Computed values

As measured, V2O3 (R-3c) has a density of 4.87 g/cm³ (293 K). SCAN predicts that corundum-type V2O3 [R-3c] has a D_calc of 4.98 g/cc.
r2SCAN predicts that the (110) surface plane of Mo3NPt [Pm-3m] has a vacuum work function of 3.64 eV.
the study of a defect (r2SCAN, against HSE06's band edges) predicts that the H interstitial (H_{i}) in Bi2OSr4 [I4/mmm] has a formation energy of the defect with the Fermi level at mid-gap, under growth conditions that favour it of 1.04 eV.
r2SCAN+rVV10 gives ThCu2P2 [P-3m1] a net spin moment of 0.00 μB per atom.
r2SCAN predicts that MnSn2V8WO28 [P-1] has a net spin moment of 0.00 μB per atom.
learned potential, on a structure that it relaxed and DFT didn't gives the (001) surface plane of BaGe3Ir [I4mm] a MLIP adsorption energy of CO at the MLIP-relaxed geometry, without DFT relaxation of -2.11 eV.
r2SCAN predicts that the (20-1) surface of Hf11N15 [C2/m] has a specific surface energy of 1.52 J/m².
HSE06 predicts that Mg3Te2Se [Cc] has a calculated direct band gap of 3.20 eV.
r2SCAN gives the (01-12) surface of Mn9Pd10Ge8 [R3] a specific surface energy of 1.19 J/m².
r2SCAN+U predicts that KNiO2 [C2/m] has a formation energy from the elements of -1.25 eV per atom.
r2SCAN predicts that the (0001) surface of Ni4AsTe7 [P3m1] (slab: large) has a DFT-r2SCAN adsorption energy of atomic hydrogen of 0.27 eV, an energy of adsorption of CO (r²SCAN meta-GGA) of -0.04 eV and a r2SCAN adsorption energy of H relative to that of CO of 0.31 eV.
r2SCAN+U predicts that a neutral O vacancy (V_{O}) in NZP-type O24P6SrTi4 (O-rich) has an E_f of 4.84 eV.
r2SCAN predicts that PrPtGa2 [Cmcm] has a shear modulus G of 42 GPa and a Young modulus of 109 GPa.
r2SCAN+rVV10 gives Ba4Ir6O19 [I23] a shear modulus G of 50 GPa and a Young modulus of 132 GPa.
r2SCAN+rVV10 predicts that FeRb8S16Sb7 [C2] has a calculated energy band gap of 1.09 eV.
r2SCAN+rVV10 gives La5RhTe4 [P4/nmm] an average surface energy γ_avg of the Wulff particle of 0.50 J/m², a surface area fraction of the dominant form on the equilibrium crystal shape of 44 %, a Wulff shape flatness of 1.62, a crystal elongation from the Wulff construction of 1, an equilibrium morphology sphericity of 0.79 and a ΔE_f (5 nm particle) of -1.435 eV per atom.